Calculated properties

## ZrB2 (zirconium diboride) (space group P6/mmm, no. 191), O_i center, other low-energy O position, CN = 1 (B), 1.29 Å to the nearest regular B lattice site
r2SCAN results
O vibrational energy ħω (lowest of three modes, frozen host lattice): 84 meV
O LVM energy (middle of 3 modes, fixed host): 84 meV
highest vibrational mode energy ħω of O (host atoms fixed): 91 meV